* a-Al2O3 slab with 7.2 surface OH per nm², MoO2Cl2 adsorbed on a full inhibitor layer of ethanol (bound by EtOH + OH* → C2H5O* + H2O; 5.4 per nm²), 1.11 nm² surface unit cell: r2SCAN+rVV10 (remark: one patch of a glass that a learned potential made; the slab has a lower form) shortest Cl–H distance between the molecule and the surface (Cl in the molecule, H in the surface) 2.04 Å, shortest Mo–O distance between the molecule and an inhibitor (Mo in the molecule, O in the inhibitor) 2.04 Å, elevation of the precursor's Mo above the highest non-hydrogen atom of the undisturbed layer -1.5 Å, Bader net charge of the adsorbate -0.20 e
* a-HfO2 slab with 6.7 surface OH per nm², HfCl4 adsorbed on a full inhibitor layer of butanethiol (bound by BuSH + OH* → C4H9S* + H2O; 3.3 per nm²), 1.19 nm² surface unit cell: r2SCAN+rVV10 (remark: one patch of a glass that a learned potential made) shortest Cl–H distance between the molecule and the surface (Cl in the molecule, H in the surface) 2.21 Å, shortest Hf–O distance between the molecule and the surface (Hf in the molecule, O in the surface) 2.51 Å, shortest Hf–S distance between the molecule and an inhibitor (Hf in the molecule, S in the inhibitor) 2.61 Å, elevation of the precursor's Hf above the highest non-hydrogen atom of the undisturbed layer -2.6 Å, Bader net charge of the adsorbate -0.16 e
* a-SiO2 slab with 4.1 surface OH per nm², MoCl5 adsorbed on a full inhibitor layer of butanoic acid (bound by nPrCOOH + OH* → C4H7O2* + H2O; 3.4 per nm²), less one molecule per cell,, 1.45 nm² surface unit cell: r2SCAN+rVV10 (remark: one patch of a glass that a learned potential made; the slab has a lower form) shortest Cl–H distance between the molecule and the surface (Cl in the molecule, H in the surface) 2.55 Å, shortest Mo–O distance between the molecule and an inhibitor (Mo in the molecule, O in the inhibitor) 2.16 Å, elevation of the precursor's Mo above the highest non-hydrogen atom of the undisturbed layer -1.8 Å, Bader net charge of the adsorbate -0.10 e
* a-TiO2 slab with 4.1 surface OH per nm², HfCl4 adsorbed on a full inhibitor layer of bis(dimethylamino)dimethylsilane (bound by SiMe2(NMe2)2 + H* → SiC4H12N* + C2H7N; 2.0 per nm²), less one molecule per cell,, 1.46 nm² surface unit cell: r2SCAN+rVV10 (remark: one patch of a glass that a learned potential made) shortest Cl–H distance between the molecule and the surface (Cl in the molecule, H in the surface) 2.00 Å, shortest Hf–O distance between the molecule and the surface (Hf in the molecule, O in the surface) 2.10 Å, elevation of the precursor's Hf above the highest non-hydrogen atom of the undisturbed layer -1.7 Å, Bader net charge of the adsorbate -0.11 e
* amorphous Si3N4 surface with 4.3 NH2 nm⁻² and 4.3 NH nm⁻², HfCl4 adsorbed on a full inhibitor layer of dichlorodimethylsilane (bound by SiMe2Cl2 + H* → SiC2H6Cl* + HCl; 2.6 per nm²), less one molecule per cell,, 1.16 nm² surface unit cell: r2SCAN+rVV10 (remark: one patch of a glass that a learned potential made; the slab has a lower form) shortest Cl–H distance between the molecule and the surface (Cl in the molecule, H in the surface) 2.13 Å, shortest Hf–N distance between the molecule and the surface (Hf in the molecule, N in the surface) 2.34 Å, elevation of the precursor's Hf above the highest non-hydrogen atom of the undisturbed layer -0.4 Å, Bader net charge of the adsorbate -0.12 e
* O-covered TiN(111) (1 ML O in the sites the next N layer would occupy), 1/3 of the O carrying H, HfCl4 adsorbed on a full inhibitor layer of trimethoxy(propyl)silane (bound by Si(nPr)(OMe)3 + H* → SiC5H13O2* + CH4O; 1.8 per nm²), less one molecule per cell,, 1.62 nm² surface unit cell: r2SCAN+rVV10 shortest Cl–H distance between the molecule and the surface (Cl in the molecule, H in the surface) 1.95 Å, shortest Hf–O distance between the molecule and the surface (Hf in the molecule, O in the surface) 2.00 Å, elevation of the precursor's Hf above the highest non-hydrogen atom of the undisturbed layer -1.4 Å, Bader net charge of the adsorbate -0.14 e
* hydroxylated monoclinic ZrO2 (-111) surface with a bridging OH density of 4.5 nm⁻², MoCl5 adsorbed on a full inhibitor layer of (dimethylamino)trimethylsilane (bound by SiMe3(NMe2) + H* → SiC3H9* + C2H7N; 3.0 per nm²), less one molecule per cell,, 1.33 nm² surface unit cell: r2SCAN+rVV10 shortest Cl–H distance between the molecule and the surface (Cl in the molecule, H in the surface) 2.22 Å, shortest Cl–Zr distance between the molecule and the surface (Cl in the molecule, Zr in the surface) 2.77 Å, shortest Mo–O distance between the molecule and the surface (Mo in the molecule, O in the surface) 1.96 Å, elevation of the precursor's Mo above the highest non-hydrogen atom of the undisturbed layer -0.6 Å, Bader net charge of the adsorbate -0.29 e
* Cu2O(100) with 5.6 bridging OH per 100 Å² (model for the native oxide on copper), MoCl5 adsorbed on a full inhibitor layer of bis(dimethylamino)dimethylsilane (bound by SiMe2(NMe2)2 + H* → SiC4H12N* + C2H7N; 1.4 per nm²), less one molecule per cell,, 1.43 nm² surface unit cell: r2SCAN+rVV10 shortest Cl–H distance between the molecule and the surface (Cl in the molecule, H in the surface) 2.27 Å, shortest Mo–O distance between the molecule and the surface (Mo in the molecule, O in the surface) 2.18 Å, elevation of the precursor's Mo above the highest non-hydrogen atom of the undisturbed layer -1.1 Å, Bader net charge of the adsorbate -0.98 e